Calculated properties

We ran DFT (LDA) on ZnSiO3 (zinc metasilicate) [No. 155] (uniaxial strain ε = +3.6% along [0001]) (remark: doubtful) and found that its harmonic average of the effective mass of holes over crystal directions is 1.264 m_e.

We ran hybrid DFT (HSE06) on α-lithium nitride and found that its calculated Eg (direct) is 2.189 eV.

When TiVS2Se2 [No. 156] is calculated with DFT-PBE (remark: doubtful), the N(E) within ~0.2 eV of EF is 0.276 states/eV per atom and the near-EF spin polarization is -33.86 %.

We ran RPBE on Cs2ClI [No. 166] and found that its average volume per atom is 57.4 Å^3/atom.